{"compound": "tetragonal ScZnH", "space_group": "P4/mmm, #123", "method": "DFT (r2SCAN)", "atomic volume [A^3/atom]": 12.5}
{"compound": "tetragonal TiRhPt2", "space_group": "P4/mmm, #123", "method": "DFT (r2SCAN)", "atomic volume [A^3/atom]": 14.6}
{"compound": "monoclinic In2SiS4", "space_group": "P2, #3", "method": "r²SCAN+rVV10", "atomic volume [A^3/atom]": 25.7}
{"compound": "NaCaCu2O4", "space_group": "Amm2", "method": "r²SCAN+rVV10", "atomic volume [A^3/atom]": 12.0}